1. Pd7In (space group I4/mmm), -1.5% [001] uniaxial strain: r2SCAN electronic density of states near the Fermi level (within about 0.2 eV) 1.193 states/eV per atom, applied uniaxial stress (σ > 0 for tension) -1.073 GPa
2. Co4Ga (space group I4/m), -3.6% (001) biaxial strain, out-of-plane dimension fixed: r2SCAN electronic density of states near the Fermi level (within about 0.2 eV) 0.677 states/eV per atom, spin polarization P close to the Fermi level -55.68 %, largest single-site spin moment (m_max) 1.702 μB
3. Hf6NiBi2 (space group P-62m): LDA electronic density of states near the Fermi level (within about 0.2 eV) 0.612 states/eV per atom
4. SrPdZnAsSb (space group P4/nmm): r2SCAN+SOC electronic density of states near the Fermi level (within about 0.2 eV) 0.489 states/eV per atom